Simulation summary

compound & case & theory & remark & vertical charge transition level above the VBM of amorphous HfO2 (charge -1 → -2) [eV] & reorganisation energy released in charge state -2 after vertical charge transition from -1 [eV] & ΔQ between the relaxed geometries of charge states -1 and -2 [amu^½ Å] \\
\hline
interstitial O atom in the vicinity of the a-HfO2/a-Al2O3 interface & depth of 5.1 Å in amorphous Al2O3 from interface 2, 2 O neighbor(s) in charge state +2, 3 Al neighbor(s) in charge state -2 & HSE06 & one site in one model; a metastable level; the glass itself may hold the carrier; includes a wider rearrangement of the stack; the defect moves or rebonds away from this site; not converged with the cell's size; this method missed its lab check; includes rebonding & 3.81 & 3.31 & 15.4 \\